Simulation summary

With DFT (PBEsol), we obtain for In2Al3GaP6 [P1] an electron effective mass m* of 0.34 mₑ.

With DFT (PBEsol), we obtain for Mg2SrSe3 [Immm, No. 71] an enthalpy of formation of -1.47 eV atom⁻¹.

Calculations on Ga5InP5Sb [P3m1, No. 156] with hybrid DFT (HSE06) yield a theoretical energy gap of 0.49 eV.

With WC, we obtain for Zn4AsPN6 [Cm] (remark: doubtful: it includes the strain energy of another functional's geometry) an enthalpy of formation of -0.23 eV atom⁻¹.

With DFT (PBEsol), we obtain for Zn3NCl2I [Pm] a ΘD (elastic) of 211.6 K.

Calculations on MgRu2V [Fm-3m, No. 225] (at 10 GPa) with hybrid DFT (HSE06) (remark: without LO-TO splitting) yield a highest phonon wavenumber at q = 0 (without LO–TO splitting) of 393 cm^-1.

With rev-vdW-DF2, we obtain for AlAg8 [I4/mmm, No. 139] (-3% biaxial strain in the (110) plane) a theoretical energy gap of 0.00 eV.

With r2SCAN+D3(BJ), we obtain for GeSnS3Te [P3m1] (-0.5% biaxial strain in the (0001) plane) (remark: doubtful: two programs disagree under rVV10) a lattice parameter c of 12.24 Å and a strain perpendicular to the (0001) plane of 0.375 %.

Calculations on Ge5Si [P3m1, No. 156] (+1.6% uniaxial strain along [0001]) with GFN1-xTB (tight binding) yield an elastic strain energy of 2.029 meV atom⁻¹ and a σ_uniaxial (tensile > 0) of 1.666 GPa.

Calculations on PtTiGe [P6_3mc, No. 186] with hybrid DFT (HSE06) (remark: without LO-TO splitting) yield a highest phonon wavenumber at q = 0 (without LO–TO splitting) of 273 cm^-1.

Calculations on CoAsTe [Pmn2_1, No. 31] with HISS (remark: doubtful) yield a theoretical minimum direct band gap of 0.631 eV.

With DFT (PBEsol), we obtain for wurtzite aluminum monophosphide (-1.6% biaxial strain in the (0001) plane) a theoretical energy gap of 1.81 eV. In the lab, unstrained AlP (sphalerite, F-43m) shows a band gap of 2.5 eV (298 K).

Calculations on AgY2NaSe4 [P2/m, No. 10] (-2% uniaxial strain along [010]) with hybrid DFT (HSE06) (remark: without LO-TO splitting) yield a highest phonon wavenumber at q = 0 (without LO–TO splitting) of 223 cm^-1.

With SOGGA, we obtain for W2Ca3O9 [R-3m, No. 166] an electron effective mass m* of 0.61 mₑ.

With DFT (PBEsol), we obtain for LaMgSi [I41md] (remark: without LO-TO splitting) a highest phonon wavenumber at q = 0 (without LO–TO splitting) of 381 cm^-1.

Calculations on MgPbBaO2Br2 [Cm, No. 8] with hybrid DFT (HSE06) yield a theoretical energy gap of 3.80 eV.

Calculations on Al3In3Y2 [Pmmm, No. 47] with HSE12s yield an atomic volume of 21.9 Å³ per atom.

Calculations on AsOF [P-1, No. 2] (at 8 GPa) with HSE06+D3 yield a theoretical minimum direct band gap of 5.070 eV.

With DFT (PBEsol), we obtain for Rb3BrI2 [P-3m1, No. 164] (on the lattice of K3BrI2) a softest optical mode frequency at q = 0 (negative if unstable) of 51.00 cm^-1, a mean electronic dielectric constant ε∞ of 2.997, a long-wavelength refractive index n∞ averaged over polarisation directions of 1.731 and an extraordinary minus ordinary refractive index of -0.003.

Calculations on InGa2B2As5 [R3m] (at 6 GPa) with DFT (r2SCAN) yield a ΔV/V0 of -6.336 %.

Calculations on Ti3TaS4Se4 [P3m1, No. 156] with DFT-LDA yield a density of states within about 0.4 eV of the Fermi energy of 0.597 states/eV per atom.

With hybrid DFT (HSE06), we obtain for Sn2Pb2Se2TeS [Cm, No. 8] (-1.6% uniaxial strain along [010]) (remark: doubtful: the cells may differ in a second way, such as a distortion that only some of them made, so their differences needn't come from the stated change; without LO-TO splitting) a highest phonon wavenumber at q = 0 (without LO–TO splitting) of 179 cm^-1.

Calculations on gamma-MoC [P-6m2] (-2% biaxial strain in the (0001) plane) with HSE03 yield a density of states within about 0.2 eV of the Fermi energy of 0.161 states/eV per atom, a mean Fermi speed of 6.279 10⁵ m/s, an elastic strain energy of 23.43 meV atom⁻¹ and an average in-plane stress (σxx + σyy)/2 (tensile > 0) of -19.20 GPa.

Calculations on CaSrBa2S4 [P2/m, No. 10] with LDA (VWN) (remark: doubtful) yield an electron effective mass m* of 0.43 mₑ.

With DFT (r2SCAN), we obtain for Li2ScSb [P4/mmm, No. 123] a density of states within about 0.2 eV of the Fermi energy of 0.282 states/eV per atom, a mean Fermi speed of 4.181 10⁵ m/s, a free-carrier plasma energy averaged over all directions of 2.739 eV, an intraband plasma energy for polarisation parallel to the basal plane of 3.117 eV, a c-axis unscreened plasma energy of 1.752 eV and a ρ × λ (directional average) of 31.00 10⁻¹⁶ Ω m².

With DFT (PBEsol), we obtain for Sn3In7 [C2/m, No. 12] an enthalpy of formation of 0.00 eV atom⁻¹.

Calculations on indium monophosphide [P-6m2, No. 187] with RPA@r2SCAN yield a relative energy vs. the sphalerite-type polymorph of 445.5 meV atom⁻¹.

With MS-PBEl, we obtain for Pt3YP [P4mm, No. 99] (-2% biaxial strain in the (001) plane) an atomic volume of 16.7 Å³ per atom.

Calculations on CdCuAgSiSe4 [I-4, No. 82] with SCAN+rVV10 yield an atomic volume of 23.5 Å³ per atom.

With DFT (r2SCAN), we obtain for calcium dihydride [P4_2/mnm, No. 136] an enthalpy of formation of -0.55 eV atom⁻¹. As measured, CaH2 (Pnma) has a formation enthalpy of -192.5 kJ/mol (298 K).

With DFT (PBEsol), we obtain for cubic AlPt3 (-2.4% biaxial strain in the (001) plane) a theoretical energy gap of 0.00 eV.

With PET-OMat-S (machine-learned potential), we obtain for SnPb2MgTe2S2 [P2/m, No. 10] a ΘD (elastic) of 211.2 K.